{"compound": "triclinic FeCuBr2I2", "space_group": "P1, No. 1", "method": "WC", "net magnetic moment [μB per atom]": 0.00}
{"compound": "monoclinic Pt3Fe4Mn", "space_group": "Pm, No. 6", "system": "-2% (001) biaxial strain", "method": "HSE06", "net magnetic moment [μB per atom]": 0.00}
{"compound": "triclinic PdCo3Fe", "space_group": "P-1, No. 2", "system": "ordered P-1 structure with 75% unlike-atom pairs", "method": "PBEsol", "net magnetic moment [μB per atom]": 1.59}
{"compound": "trigonal VWSTe3", "space_group": "P3m1, No. 156", "method": "LDA", "remark": "doubtful: the smearing may have much effect on the result", "net magnetic moment [μB per atom]": 0.07}